Task: estimate the optB88-vdW//rev-vdW-DF2 result for the reaction CH3NC(CH3)NCH2* + O* → CH3NC(CH3)NCH* + OH* on Rh(111) (remark: the same calculation in rev-vdW-DF2 missed its lab check).
Answer: transition-state energy relative to the separately adsorbed reactants 1.44 eV

Q: What does rev-vdW-DF2 give for the reaction Ru(Me-amd)* + O* → Ru* + CH3NC(CH3)(O)NCH3* on Ru(10-11) (Me-amd: N,N'-dimethylacetamidinate) (remark: this method missed its lab check)?
A: The transition-state energy relative to the separately adsorbed reactants is 2.28 eV.

Q: What does optB88-vdW//rev-vdW-DF2 give for the surface reaction (CH$_{3}$)$_{3}$CNH$_{2}$(ads) + O(ads) → (CH$_{3}$)$_{3}$CNH(ads) + OH(ads) on Mo(110) (remark: the same calculation in rev-vdW-DF2 missed its lab check; a lower minimum lies just before the saddle)?
A: The transition-state energy relative to the separately adsorbed reactants is 0.92 eV.

Q: What does rev-vdW-DF2 give for the surface reaction Ir(CH$_{2}$CHCH$_{2}$)(CO)$_{3}$(ads) + O(ads) → Ir(CH$_{2}$CHCH$_{2}$)(CO)$_{2}$(ads) + CO$_{2}$(ads) on Ir(211) (remark: this method missed its lab check; a lower path, on which other bonds change too, may exist; the barrier may be far too high, as the path may not begin at the reactant's lowest pose; only an estimate, as no saddle converged)?
A: The transition-state energy relative to the separately adsorbed reactants is 1.76 eV.